Computed values

When F<sub>4</sub>FeI<sub>2</sub>Tl<sub>3</sub> [P4/mmm] is calculated with r2SCAN meta-GGA, the calculated band gap is 0.48 eV.
When ilmenite-type LiAsO3 [R-3] is calculated with HSE06 hybrid DFT, the calculated band gap is 6.01 eV.
We ran GW (G₀W₀@r²SCAN) on B<sub>6</sub>CLi [Amm2] and found that its calculated band gap is 2.41 eV.
We ran HSE06 hybrid DFT on BrCl<sub>7</sub>Ge<sub>2</sub> [Pm] and found that its calculated band gap is 4.35 eV.